{"compound": "ordered Ge0.75Si0.25O2", "space_group": "P2", "system": "under uniaxial strain of +3% in the [100] direction", "method": "CHGNet 0.3.0 (machine-learned potential)", "strain-induced change in total energy [meV atom⁻¹]": 5.935, "uniaxial stress (tension positive) [GPa]": 6.978}
{"compound": "cubic LaAlO3", "space_group": "Pm-3m", "system": "under uniaxial strain of -1.5% in the [111] direction", "method": "DFT-PBEsol", "strain-induced change in total energy [meV atom⁻¹]": 3.100, "uniaxial stress (tension positive) [GPa]": -5.945}
{"compound": "C3 Nb3 Ta1", "space_group": "R3m", "system": "(0001) biaxial strain, ε = +0.5%", "method": "MACE-MPA-0 (machine-learned potential)", "strain-induced change in total energy [meV atom⁻¹]": 0.979, "mean in-plane stress (negative in compression) [GPa]": 2.487}
{"compound": "Al5InN6", "space_group": "P-3m1", "system": "+5.4% shear strain between [1-100] and [0001]", "method": "PBE+D4", "strain-induced change in total energy [meV atom⁻¹]": 13.48, "τ_shear [GPa]": 8.897}
{"compound": "MgCd2SSe2", "space_group": "Imm2", "system": "-2.4% biaxial strain in the (001) plane", "method": "PET-OMAD-S (machine-learned potential)", "strain-induced change in total energy [meV atom⁻¹]": 3.993, "mean in-plane stress (negative in compression) [GPa]": -1.060}
{"compound": "Ba2 O6 Ti1 Zr1", "space_group": "Amm2", "system": "(100) biaxial strain, ε = +2%", "method": "r2SCAN+rVV10", "strain-induced change in total energy [meV atom⁻¹]": 8.119, "mean in-plane stress (negative in compression) [GPa]": 4.391}
{"compound": "V3B4", "space_group": "Immm", "system": "-1.6% biaxial strain in the (001) plane", "method": "MACE-MPA-0 (machine-learned potential)", "strain-induced change in total energy [meV atom⁻¹]": 11.20, "mean in-plane stress (negative in compression) [GPa]": -13.50}
{"compound": "Al1 Cu3 In2 O6", "space_group": "C2/m", "system": "(001) biaxial strain, ε = +2%", "method": "DFT-PBEsol", "strain-induced change in total energy [meV atom⁻¹]": 8.073, "mean in-plane stress (negative in compression) [GPa]": 5.155}
{"compound": "tetragonal CaTiO3", "space_group": "I4/mcm", "system": "(001) biaxial strain, ε = -2.4%", "method": "rigid-ion Morse (force field)", "strain-induced change in total energy [meV atom⁻¹]": 12.20, "mean in-plane stress (negative in compression) [GPa]": -7.494}
{"compound": "S2 Zr1", "space_group": "Pca21", "system": "under uniaxial strain of -1.5% in the [100] direction", "method": "PET-OMAD-S (machine-learned potential)", "strain-induced change in total energy [meV atom⁻¹]": 1.868, "uniaxial stress (tension positive) [GPa]": -2.034}
{"compound": "Fe1 Ga3", "space_group": "P42/mnm", "system": "(001) biaxial strain, ε = +3%", "method": "PET-MAD-S 1.6+D3(BJ) (machine-learned potential)", "strain-induced change in total energy [meV atom⁻¹]": 14.58, "mean in-plane stress (negative in compression) [GPa]": 5.150}
{"compound": "La2 Ni1 O6 Zn1", "space_group": "R-3", "system": "+3% uniaxial deformation along [0001], cell otherwise fixed", "method": "MACE-MPA-0 (machine-learned potential)", "strain-induced change in total energy [meV atom⁻¹]": 7.725, "uniaxial stress (tension positive) [GPa]": 6.565}
{"compound": "white tin (Sn)", "system": "(110) biaxial strain, ε = -0.5%", "method": "PET-OMat-S (machine-learned potential)", "strain-induced change in total energy [meV atom⁻¹]": 0.266, "mean in-plane stress (negative in compression) [GPa]": -0.334}
{"compound": "Hf1 O6 Pb2 Zr1", "space_group": "R3m", "system": "under uniaxial strain of +1% in the [11-20] direction", "method": "DFT-PBEsol", "strain-induced change in total energy [meV atom⁻¹]": 0.758, "uniaxial stress (tension positive) [GPa]": 1.847}
{"compound": "Ge3Si3N8", "space_group": "C2", "system": "-1% biaxial strain in the (100) plane", "method": "DFT-PBEsol", "strain-induced change in total energy [meV atom⁻¹]": 1.960, "mean in-plane stress (negative in compression) [GPa]": -2.916}
{"compound": "Ga7P5As2", "space_group": "R3m", "system": "+3% biaxial strain in the (10-10) plane, other dimensions held", "method": "SevenNet-0 (machine-learned potential)", "strain-induced change in total energy [meV atom⁻¹]": 18.45, "mean in-plane stress (negative in compression) [GPa]": 4.264}
{"compound": "delta′-Ti2N", "system": "(001) biaxial strain, ε = +3%", "method": "optB88-vdW", "remark": "doubtful: it includes the strain energy of another functional's geometry", "strain-induced change in total energy [meV atom⁻¹]": 6.326}
{"compound": "Ge3 Si2 Sn1", "space_group": "C222", "system": "(001) biaxial strain, ε = -2%", "method": "DFT-PBEsol", "strain-induced change in total energy [meV atom⁻¹]": 7.791, "mean in-plane stress (negative in compression) [GPa]": -2.666}
{"compound": "C2 Co1 N2 S2", "system": "ultrathin sheet, uniaxial strain ε_yy = +6%, y in-plane and ⊥ shortest lattice vector", "method": "MACE-MPA-0 (machine-learned potential)", "strain-induced change in total energy [meV atom⁻¹]": 30.39, "uniaxial stress (tension positive) [N/m]": 6.166}
{"compound": "Li7 Mg1", "space_group": "P-6m2", "system": "(0001) biaxial strain, ε = +2.4%", "method": "MACE-MPA-0 (machine-learned potential)", "strain-induced change in total energy [meV atom⁻¹]": 2.398, "mean in-plane stress (negative in compression) [GPa]": 0.777}
{"compound": "Mo4GaTe8", "space_group": "F-43m", "system": "+1% biaxial strain in the (001) plane", "method": "PET-OMat-S (machine-learned potential)", "strain-induced change in total energy [meV atom⁻¹]": 1.874, "mean in-plane stress (negative in compression) [GPa]": 1.074}
{"compound": "Hf1 S1 Si1", "space_group": "P4/nmm", "system": "(001) biaxial strain, ε = +1%", "method": "DFT-PBEsol", "strain-induced change in total energy [meV atom⁻¹]": 3.165, "mean in-plane stress (negative in compression) [GPa]": 3.088}
{"compound": "ordered Sn0.5Ge0.5O2", "space_group": "P21/c", "system": "(001) biaxial strain, ε = -1%", "method": "PET-OMat-S (machine-learned potential)", "strain-induced change in total energy [meV atom⁻¹]": 2.134, "mean in-plane stress (negative in compression) [GPa]": -3.135}
{"compound": "O6 Sc3 Y1", "space_group": "R3", "system": "+4.5% biaxial strain in (11-20), no Poisson relaxation", "method": "DFT-PBE", "remark": "doubtful", "strain-induced change in total energy [meV atom⁻¹]": 48.77}